First-principles data

At the HSE06 on r²SCAN geometries level, an O atom (bonded to 2 In and 1 Zn at 1.88 to 2.09 Å) in amorphous InGaZnO4 (defect-free, quenched sample 2) (remark: such values missed their lab check; a learned potential made the glass) shows an oxygen-17 quadrupolar coupling C_Q of 5.60 MHz.